DFT results

r2SCAN+rVV10 gives the reaction PH2C(CH3)3(g) → PHC(CH3)3* + H* (dissociative adsorption) at neighbouring atoms of two dimers in one row (bare Si and bare Si) on clean (001) surface of silicon with 2×1 periodicity (lateral cell area of 2.36 nm²) (remark: the path was followed in a higher electronic state) a d_P-Si (new bond, final state) of 2.26 Å and a d_H-Si (new bond, final state) of 1.49 Å. LAK ΔSCF on r2SCAN geometries gives a Zn atom (neighbours O at 1.91, 1.91 and 2.06 Å; nearest metal Ga at 3.05 Å; 2.19 Å from the defect) at an O vacancy (charge +2; the missing O was bonded to 1 In and 3 Zn; nearest metals Zn at 2.2 Å, In at 2.2 Å, Zn at 2.4 Å, Zn at 2.5 Å and Zn at 3.3 Å) in amorphous InGaZnO4 (remark: not checked against measurements; a learned potential made the glass; without the cell's charged background, about 0.2 eV higher per unit of positive charge) a Zn 2p XPS binding energy shift vs. the mean over Zn atoms in the defect-free film of 1.29 eV. r²SCAN predicts that a Ga atom (bonded to 4 O; 3.65 Å from the defect) at an O vacancy holding one H (charge +1; as H on metal; the missing O was bonded to 1 In, 1 Ga and 2 Zn; nearest metals Ga at 1.8 Å, Zn at 1.9 Å, In at 2.4 Å, Zn at 2.6 Å and Ga at 3.6 Å) in amorphous phase of In-Ga-Zn-O with 1:3:2 cation stoichiometry (remark: such values missed their lab check; a learned potential made the glass; the sign means little, as η is near 1) has a gallium-71 quadrupolar coupling C_Q of -15.8 MHz and a quadrupolar asymmetry of 0.90. B3LYP-D4/C-PCM gives the splitting of the silicon model compound Si(OH)3-SiH3 at the Si-Si bond by the F⁻ anion in water (1 further explicit water, etchant at 1 mol/L, associative path) (remark: this method missed its lab check; with so few waters the separated reactants lie too high, so the etchant seems too reactive) a Gibbs free energy increase at 25 °C between the two points that define the ωB97M-V barrier of 33.7 kJ mol⁻¹. scalar-relativistic Hartree-Fock gives the argon–gallium neutral-atom pair in isolation (pair energy minus the sum of the isolated-atom energies, lowest state found) (remark: not checked against measurements) an interaction energy ΔE_int at 0.2 Å of 10447.3 eV, an interaction energy ΔE_int at 0.25 Å of 6429.9 eV, an interaction energy ΔE_int at 0.3 Å of 4143.2 eV, an interaction energy ΔE_int at 0.35 Å of 2807.5 eV, an interaction energy ΔE_int at 0.4 Å of 1992.7 eV and an interaction energy ΔE_int at 0.45 Å of 1467.1 eV. HSE06 on r2SCAN+rVV10 geometries predicts that an isolated slab with 6 metal-atom layers built from bulk P42/nmc HfO2 in the (001) orientation (indexed with a = 3.6 Å, b = 3.6 Å, c = 5.2 Å, 2 × (O → NH) per 25 Å² on each surface) (remark: not checked against measurements; it may have no barrier to the lower form; only metastable) has a surface formation energy (mean of both faces, relative to the crystal and free NH3 and H2O at 0 K) of 2.67 J/m², a relative energy ΔE with the bulk m-phase (P21/c) and isolated NH3 and H2O at 0 K as reference states of 859.6 meV per cation and an E(products) − E(reactants) per O replaced by NH when the bare slab reacts with NH3 and liberates H2O of 1.060 eV. ωB97X-D3(BJ) predicts that gaseous GeMe3(CH2tBu) (name: trimethyl(neopentyl)germane) has a Ge partial atomic charge (Hirshfeld) of 0.39 e, a net charge on each methyl ligand from Hirshfeld population analysis of -0.11 e and a Hirshfeld charge on the neopentyl ligand of -0.08 e. rev-vdW-DF2 gives the dissociation step *Mo(C6H6)(CO) → *Mo(C6H6) + *CO on O/Mo(110) with 8.0 O atoms per nm² already on the surface (lateral cell area: 1.12 nm²) (remark: this method missed its lab check on clean surfaces' barriers; the barrier may be too high, as the path starts above the reactants' lowest state; the layer rearranges into a higher form than its reference, and a lower one may exist; the clean surface was searched harder than the layer; it binds differently on the clean surface) a change in transition-state energy from the clean surface, with both energies relative to the gas of 1.82 eV. PBE0-D3(BJ)/SMD//B3LYP-D4 gives the wet-etch step in which aqueous H2F3⁻ breaks the Si-H bond in silicon native oxide (modeled as the cluster Si(OSiH3)3-H) (plus 3 explicit H2O, etchant conc. 1 M, proceeding associatively) (remark: this method missed its lab check; the change with temperature is unreliable; B3LYP-D4 and ωB97M-V disagree, so the saddle may be misplaced) a log10 of the reaction rate per bond in 1/s from the Eyring equation at 80 °C with 1 M etchant of -2.1. a collision-limit estimate on ωB97M-V//PBE0-D3(BJ) predicts that the gas-phase reaction V(OtBu)4 → V(OtBu)3 + OtBu (remark: not checked against measurements) has a log10 of an upper bound on the high-pressure rate constant in s⁻¹ at 200 °C of -15.8, a log10 of an upper bound on the high-pressure rate constant in s⁻¹ at 300 °C of -9.1 and a log10 of an upper bound on the high-pressure rate constant in s⁻¹ at 400 °C of -4.4. transition-state theory on rev-vdW-DF2//r2SCAN+rVV10 predicts that the reaction [C4H9S]* + MoCl5 → Cl* + [C4H9S]MoCl4 at a full inhibitor layer of butanethiol (bound by BuSH + OH* → C4H9S* + H2O; 2.7 per nm²), less one molecule per cell, on amorphous TiO2 surface bearing 4.1 OH groups per nm² (1.46 nm² surface unit cell, gas-phase pressure of 10 Pa) (remark: not checked against measurements; from a constrained structure, not a true saddle; in the adsorbed product the ligand only bridges to the surface; one patch of a glass that a learned potential made; the products lie above the transition state; the separated products may be too high; with estimated vibrations) has a log10(r_net / s⁻¹) per site at 250 °C, competing reactions neglected of 4.1, a log10(r_net / s⁻¹) per site at 400 °C, competing reactions neglected of 4.1 and a log10(r_net / s⁻¹) per site at 550 °C, competing reactions neglected of 4.0. detailed balance with unit sticking on RPBE//rev-vdW-DF2 gives Cl atom adsorbed on the Al-terminated Al3Ti(110) surface (remark: the same calculation in rev-vdW-DF2 missed its lab check on binding energies) a common logarithm of the desorption rate coefficient k_des in s⁻¹ at 200 °C of -21.0, a common logarithm of the desorption rate coefficient k_des in s⁻¹ at 300 °C of -14.9 and a common logarithm of the desorption rate coefficient k_des in s⁻¹ at 400 °C of -10.6. ωB97M-V/SMD//B3LYP-D4 gives the aqueous cleavage of the Si-O bond of SiH(OSiH3)2-OSiH3 (a cluster model of hydrogen silsesquioxane) by HF with H3O⁺ (3 further explicit waters, etchant at 1 mol/L, its parts already together, an alternative to the lowest path found, associative path) (remark: this method missed its lab check) an overall free-energy barrier ΔG‡ (25 °C, largest climb from the reactants or any earlier minimum) of 75.5 kJ mol⁻¹. ωB97M-V//r2SCAN+rVV10 predicts that the reaction N-H* + Ru(EtCp)(NC4H4) → N-Ru(EtCp)* + pyrrole (Ru(EtCp)(NC4H4) = (ethylcyclopentadienyl)(pyrrolyl)ruthenium) on β-Si3N4(0001) with surface group densities of 6.0 nm⁻² (OH) and 6.0 nm⁻² (NH) (slab cell with a surface area of 1.50 nm²) (remark: not checked against measurements; other bonds change too; the slab has a lower form) has a reaction energy to the adsorbed products, relative to the separated reactants of 0.30 eV, a reaction energy from the separated reactants to the separated products of 1.09 eV and a gaseous product desorption energy of 0.79 eV. RPBE on r2SCAN+rVV10 geometries gives one Rh atom on free-standing graphene with a six-atom hole (one ring) whose 6 rim atoms are replaced by O (remark: the same calculation in r2SCAN+rVV10 missed its lab check) a binding strength at the deepest site, measured from the isolated atom (positive if bound) of 1.47 eV, an E_TS (through-sheet penetration, free atom = 0) of 0.16 eV, an energy at the global minimum site vs. adatom on the pristine sheet of -0.56 eV and an energy relative to an adatom on the pristine sheet at the transition state for passing through of 1.07 eV. r2SCAN ΔSCF on r2SCAN+rVV10 geometries predicts that a C atom (in C2H6N; bonded to 3 H and N; one of 2 alike) of the adsorbed product of the step SiMe2(NMe2)2 → SiMe2(NMe2)* + NMe2* on bare TiN(100) (coverage 0.86 per nm²) (remark: its lab check passed, but had no case like this; the product may have lower forms; the hole is probably overscreened in this small cell) has a C 1s BE (vs. E_F, one-point calibration to experiment) of 286.15 eV. transition-state theory on r2SCAN+rVV10 (no better than guessing on published processes) gives the initial uptake of MoCl5 after the inhibitor (dimethylamino)trimethylsilane (100 Pa; a layer with a one-molecule gap in each cell wherever it stays) on bare Mo(110) versus α-cristobalite SiO2(101) with 4.9 NH2 per nm² (precursor at 10 Pa) (remark: this method missed its lab check on sticking probabilities; first steps on ideal surfaces, not a film's selectivity; the slab has a lower form; this approach missed its lab check on selectivity; uptake on Mo(110) may be too high) a log10 of the uptake rate on Mo(110) over that on aminated cristobalite (250 °C) of 0.0, a log10 of the uptake rate on Mo(110) over that on aminated cristobalite (400 °C) of 0.0 and a log10 of the uptake rate on Mo(110) over that on aminated cristobalite (550 °C) of 0.1. r2SCAN-D4/SMD//B3LYP-D4 with 12 explicit outer waters gives the reaction [Co(NH3)(H2O)5]³⁺ + NH3 ⇌ [Co(NH3)2(H2O)4]³⁺ + H2O in aqueous solution (remark: the same calculation in ωB97M-V/SMD missed its lab check; the method's mean absolute error on like measurements is 1.9 log units) a log stability constant (log₁₀ K) at 25 °C of 8.1. ωB97M-V//r2SCAN+rVV10 gives the reaction O-H* + SnBr4 → O-SnBr3* + HBr (first ligand exchange) on hydroxylated wurtzite ZnO(0001), with 5.6 bridging OH per nm² (1.08 nm² cell) (remark: r2SCAN+rVV10 missed its lab check on barriers; a higher saddle may lie on the way; the polar slab has an unscreened field; the saddle covers only a later part of the step; the saddle may be that of another motion) an E_a (relative to the adsorbed state) of 2.30 eV, a relative energy of the transition state (zero = separated reactants) of -0.64 eV, a reverse activation energy from the adsorbed products of -0.01 eV and an overall reaction barrier, maximum energy rise from any state to a subsequent state, including product desorption of 2.74 eV. r2SCAN+rVV10 gives a free-standing (112) film of 8 cation layers cut from tetragonal (P42/nmc) Hf0.5Zr0.5O2 (indexed on a 3.6 × 3.6 × 5.2 Å cell, Hf and Zr in alternate planes, at +3% biaxial strain, bare) (remark: not checked against measurements; it may have no barrier to the lower form; only metastable) an average metal–oxygen bond distance for surface O bonded to 2 cations of 1.98 Å, an avg. Bader charge of surface O (CN = 2) of -1.24 e, an average metal–oxygen bond distance for surface O bonded to 3 cations of 2.16 Å and an avg. Bader charge of surface O (CN = 3) of -1.34 e. GGA-PBEsol predicts that copper interstitial migration in C-type scandium oxide (path: the lowest for long-range travel, charge +1) (remark: not checked against measurements) has a migration barrier of 0.20 eV. r²SCAN predicts that V_Si near the fully strained Si0.5Ge0.5/Si(001) heterointerface (2.1 Å into the Si0.5Ge0.5 from interface 1, at a site bonded to 2 Ge + 2 Si, Fermi level at the VBM of Si0.5Ge0.5, against Si) (remark: one site in one model; not checked against measurements) has a defect formation energy in charge state -1 of 3.28 eV and a defect formation energy in charge state -2 of 3.48 eV. ωB97M-V/SMD//B3LYP-D4 gives the first transition state in the aqueous cleavage of the Si-O bond of Si(OSiH3)2(CH3)-OSiH3 (a cluster model of a low-k organosilicate) by H2SO4 (3 further explicit waters, etchant at 1 mol/L, its parts already together, associative path; at this point: Si-O forms and H transfer) a Si–O(leaving group) Wiberg bond index of 0.47, an intrinsic atomic orbital partial charge on the central silicon atom of 1.78 e, a q_IAO(leaving O) of -0.87 e and a Si-O Wiberg bond order (forming bond) of 0.24. DFT-LDA predicts that m-HfO2 (space group P21/c) with substitutional Ta at 3.12% of cation sites and N at 1.56% of anion sites (zero pressure, one Hf31TaO63N SQS) has a mean static relative permittivity at constant strain of 17.8, a smallest principal component of the clamped static dielectric tensor of 14.4, a median principal value of the static relative permittivity tensor, constant strain of 18.6 and a greatest principal value of the static relative permittivity tensor at zero strain change of 20.4. a collision-limit estimate on PBE0-D3(BJ) predicts that the gas-phase reaction AlMe2(SiMe3) → AlMe2 + SiMe3 (remark: not checked against measurements) has a log10 of an upper bound on the high-pressure rate constant in s⁻¹ at 200 °C of -12.4, a log10 of an upper bound on the high-pressure rate constant in s⁻¹ at 300 °C of -7.2 and a log10 of an upper bound on the high-pressure rate constant in s⁻¹ at 400 °C of -3.5. PBE0-D3(BJ)//ωB97X-D3(BJ) gives the gas-phase dissociative ionization e⁻ + TaCl4(OEt) → TaCl3(OEt)⁺ + Cl + 2 e⁻ (remark: not checked against measurements) a thermochemical threshold at 0 K of 10.21 eV. HSE predicts that H_i close to the Si(001)–Si2N2O boundary (within amorphous Si2N2O, 4.5 Å off interface 2, attached to 1 N in charge state q = +1, to 2 Si in charge state q = -1) (remark: one site in one model; one charge is only metastable; this method missed its lab check) has an energy of the 0/-1 charge transition level above the valence-band maximum of silicon of -0.12 eV, a CTL (0/-1) depth below the Si CBM of 1.25 eV, an E(0/-1) − E_V, with E_V of amorphous Si2N2O of 1.50 eV and an E_CBM(a-Si2N2O) − ε(0/-1) of 3.51 eV. HSE06-D3(BJ)//r2SCAN+rVV10 gives the reaction O-H* + Mo(NtBu)2(NMe2)2 → O-Mo(NtBu)(NHtBu)(NMe2)2* (Mo(NtBu)2(NMe2)2 = bis(tert-butylimido)bis(dimethylamido)molybdenum) on amorphous SiO2 surface bearing 4.1 OH groups per nm² (slab cell with a surface area of 1.45 nm²) (remark: r2SCAN+rVV10 missed its lab check on barriers; a lower path may exist; one patch of a glass that a learned potential made; the adsorbed and transition states count from slightly different forms of the surface; the reference surface relaxed to a lower form; the slab has a lower form) an activation energy E_a referenced to the adsorbed state of 0.13 eV. PBE0-D3(BJ) gives the gas-phase reaction Te(NEtMe)2 + NH3 → Te(NH2)(NEtMe) + HNEtMe (remark: not checked against measurements; the barrier from the reactants' complex may be much higher) a H_TS − ΣH(separated reactants) at 298 K, one step of 61.3 kJ mol⁻¹ and a single-step activation entropy from isolated reactants at T = 298 K, p = 1 bar of -154 J/(mol K). r2SCAN+rVV10 gives the reaction P=O + HF → P(F)-OH of one molecule with one P=O bond in phosphorus-doped oxide (PSG) with 1 P per 8 Si (Si32P4O74 cell) (at one 1.45 Å bond picked for a low product, with the attacked P bonded to 4 O, and the double bond's O to 1 P) (remark: this method missed its lab check on reaction energies; the glass is a bond-switching model) a ΔE_r with respect to the isolated gas molecule and the empty glass host (exothermic if < 0) of -0.48 eV. ωB97M-V without VV10//ωB97X-D3(BJ) predicts that gaseous TeO3 (name: tellurium trioxide) has an electric dipole moment of 0.01 D. transition-state theory on rev-vdW-DF2//r2SCAN+rVV10 (no better than guessing on published processes) predicts that the initial uptake of W(CO)6 after the inhibitor butanethiol (100 Pa; a layer with a one-molecule gap in each cell wherever it stays) on bare TiN(100) against amorphous SiO2 terminated by 4.1 OH per nm² (gas-phase precursor at a pressure of 10 Pa) (remark: this method missed its lab check on sticking probabilities; first steps on ideal surfaces, not a film's selectivity; one patch of a glass that a learned potential made; the slab has a lower form; this approach missed its lab check on selectivity; uptake on TiN(100) may be too high) has a log₁₀(r(TiN(100))/r(SiO2)), T = 150 °C of -24.2 and a log₁₀(r(TiN(100))/r(SiO2)), T = 250 °C of -20.2.